Simulation summary

At the r²SCAN+rVV10 level, rhombohedral AgTi3Te6 [R-3] shows an absolute local spin moment on Ti including SOC of 0.39 μB.